Computed values

When Fr2KAgF6 [No. 225] is calculated with DFT (r2SCAN), the convex hull distance ΔE_hull is 0.0 meV/atom, the theoretical density is 5.85 g cm⁻³ and the ΔHf (incl. SOC) is -2.344 eV/atom.